Computed values

| Formula | Space group | System | Functional | Remark | Extrinsic diffusion activation energy (fixed vacancy concentration) [eV] |
|---|---|---|---|---|---|
| MoN | Pnma, no. 62 | Zr diffusing by the vacancy mechanism, substituting for Mo, with an Mo vacancy partner, cell setting b < c < a | optB86b-vdW on r2SCAN geometries | the same calculation in r2SCAN missed its lab check; the perfect host can distort, which makes this less sure; a structure wasn't relaxed in its final electronic state | 2.84 |
| Ta2AlC | P6_3/mmc, no. 194 | Au diffusing by the vacancy mechanism, substitutional on the Al site, paired with V_Al | PBEsol on r2SCAN geometries | the same calculation in r2SCAN missed its lab check | 0.75 |